[r2SCAN] wurtzite gallium nitride [No. 186], defect pair of fluorine in an interstitial position and beryllium on the gallium site, charge -1, Cs symmetry, local vibrational mode: the 6th highest of 7, in a phonon gap: share of the mode's kinetic energy (on the defect's Be) = 0.46, share of the mode's kinetic energy (on an N 1.79 Å from the defect's Be) = 0.14, share of the mode's kinetic energy (on an N 1.80 Å from the defect's Be) = 0.11, share of the mode's kinetic energy (on an N 1.81 Å from the defect's Be) = 0.07, share of the mode's kinetic energy (on the defect's F) = 0.05, share of the mode's kinetic energy (on a Ga 2.50 Å from the defect's F) = 0.02